Formula & Symmetry & Case & Theory & Remark & Result \\
\hline
SiCO glass without hydrogen (carbon content 9 at.%, represented by Si$_{42}$C$_{10}$O$_{64}$) & - & one NH3 molecule, site of lowest insertion energy in one supercell, nearest atom of the unperturbed glass 2.42 Å from its center, tightest contact N–Si 2.03 Å & r2SCAN on r2SCAN+rVV10 geometries & not checked against measurements; the glass is a bond-switching model; for the intact gas, which may also react with the glass & ΔE$_{sol}$ (free gas → dissolved state, negative if exothermic) -0.57 eV \\
an extra Al atom in amorphous Ru70Ta30 & - & relaxed from the largest voids, mean over sites & RPBE on r2SCAN geometries & not checked against measurements; a learned potential made the glass & E$_{sol}$ (ref. bulk Al) -0.68 eV; E$_{sol}$ at the TS of the minimum-barrier hop (vs. bulk Al) 0.54 eV \\
hexagonal TaSi$_{2}$ & P6$_{2}$22, #180 & magnesium at the tantalum position, chemical potentials bounded by the elemental phases or spontaneous vacancy formation, competing compounds not considered & RPBE on r2SCAN geometries & not checked against measurements & dissolution energy of Mg from bulk Mg (Ta-rich) 2.53 eV; dissolution energy of Mg from bulk Mg (Si-rich) 1.20 eV \\
tetragonal CuAl$_{2}$ & I4/mcm, #140 & iridium at the copper position & optB86b-vdW on r2SCAN geometries & not checked against measurements & heat of solution of iridium (references: bulk Ir and bulk Cu) -1.51 eV \\
Mo3Si & Pm-3n & interstitial O, most stable site, O taken from H2O with release of H2 & PBEsol on rescaled r2SCAN geometries & not checked against measurements & dissolution energy neglecting zero-point vibrations 3.17 eV; solution energy including r2SCAN zero-point energy 2.98 eV \\
tetragonal Ru$_{2}$Al$_{3}$ & I4/mmm, #139 & Cl bound to the Ru vacancy, Cl with 4 Ru and 5 Al neighbors, one Al leaving its site to form the antisite Al_Ru, incl. vacancy formation, μ_Cl from Cl$_{2}$(g), μ_Ru from pure Ru & r2SCAN+rVV10 on rescaled r2SCAN geometries & not checked against measurements & dissolution energy neglecting zero-point vibrations 3.66 eV; solution energy including r2SCAN zero-point energy 3.70 eV \\
orthorhombic TiSi$_{2}$ & Fddd, #70 & zinc at the titanium position & r²SCAN & not checked against measurements & heat of solution of zinc (references: bulk Zn and bulk Ti) 3.73 eV \\
Ti & P63/mmc & interstitial Si & RPBE on r2SCAN geometries & not checked against measurements & dissolution energy of Si, referenced to bulk Si 0.86 eV \\
RuAl & Pm-3m & Ge on Al's site & r²SCAN & not checked against measurements & heat of solution of germanium (references: bulk Ge and bulk Al) 0.53 eV \\
W2C & P-31m & Ni on C's site, the lowest of the inequivalent sites & optB86b-vdW on r2SCAN geometries & not checked against measurements & defect formation energy of dissolved Ni, carbon chemical potential from diamond, Ni from its bulk 3.52 eV \\
cubic TaC & Fm$\bar{3}$m, #225 & platinum at the carbon position & optB86b-vdW on r2SCAN geometries & not checked against measurements & defect formation energy of dissolved Pt, carbon chemical potential from diamond, Pt from its bulk 4.08 eV \\
Rh atom dissolved interstitially in amorphous Ru$_{80}$P$_{20}$ & - & geometry-optimized from the largest cavities, site average & PBEsol on r2SCAN geometries & not checked against measurements; a learned potential made the glass & E$_{sol}$ (ref. bulk Rh) 0.37 eV \\
cubic PtAl$_{2}$ & Fm$\bar{3}$m, #225 & C bound to the Al vacancy, C next to 4 Al and 1 Pt, host Pt displaced off the lattice sites, including the vacancy's formation, C taken from diamond, removed Al referred to the pure element & r2SCAN+rVV10 on rescaled r2SCAN geometries & not checked against measurements & dissolution energy neglecting zero-point vibrations 4.09 eV \\
one extra Cu atom in phosphosilicate glass whose P:Si atomic ratio is 1:8 & - & -1 charge state, Fermi level at the middle of the gap, averaged over supercells using the most stable site in each & HSE06 on r2SCAN geometries & not checked against measurements; the glass is a bond-switching model & solution energy (atomic Cu reference) -0.08 eV \\
cubic Mo & Im$\bar{3}$m, #229 & boron at an interstitial site, minimum-energy position, CN = 6 (B–Mo), via dissociation of B$_{2}$H$_{6}$ into dissolved B and free H$_{2}$ & RPBE on rescaled r2SCAN geometries & the same calculation in r2SCAN missed its lab check on heats of solution & dissolution energy neglecting zero-point vibrations 1.67 eV; solution energy including r2SCAN zero-point energy 1.37 eV \\
SiOCN glass (H atomic fraction 11%, model stoichiometry Si$_{40}$O$_{40}$N$_{18}$C$_{10}$H$_{14}$) & - & one H2 molecule, most stable site in a single supercell, center 2.45 Å from the nearest unperturbed host atom, shortest guest–host distance d(H–H) = 2.42 Å & r2SCAN on r2SCAN+rVV10 geometries & not checked against measurements; the glass is a bond-switching model & ΔE$_{sol}$ (free gas → dissolved state, negative if exothermic) -0.05 eV \\